Computed values

MoBr3 [P63/mcm]
functional: r²SCAN+U+rVV10
energy separation to the next valence band of the same spin: 0.00 eV

YVSbO6 [Cc]
functional: HSE06
computed minimum direct band gap: 3.00 eV
computed SOC-corrected band gap: 2.85 eV

NbMn₂Ga₅ [I4/mmm, no. 139]
functional: r2SCAN
E_form: -0.23 eV per atom

Ca₂Ir₂In₃ [C2/m, no. 12]
functional: r2SCAN
computed band-gap energy: 0.00 eV

K3ScSb2 [Ibam]
functional: r²SCAN+rVV10
antimony 5p occupation number per atom: 4.5
centre of gravity of the occupied Sb 5p states with respect to the top of the valence band: -1.07 eV

Y₂W₄Ni₃C₃ [C2/c, no. 15]
functional: r2SCAN
principal EFG component Vzz at the Y site: 9.71 ×10²¹ V/m²
ηQ(Y): 0.29

K₄As₂O₇ [C2/c, no. 15]
functional: r2SCAN
principal EFG component Vzz at the As site: 15.8 ×10²¹ V/m²
ηQ(As): 0.09
absolute value of eQV_zz/h at the arsenic nucleus: 119 MHz
highest pure quadrupole resonance frequency of arsenic: 59.5 MHz

TiMnGe [Pnma, no. 62]
functional: r2SCAN
minimum manganese–germanium bond distance d_min: 2.46 Å
minimum titanium–germanium bond distance d_min: 2.64 Å